DFT results

Cl-decorated Σ3(110) twist GB in bcc-Mo, 1.19 solute atoms per nm²
functional: RPBE
remark: the same calculation in r2SCAN missed its lab check
ΔE<sub>seg</sub> of the lowest-energy segregation site vs. the most stable bulk Mo site (negative = favourable): -0.53 eV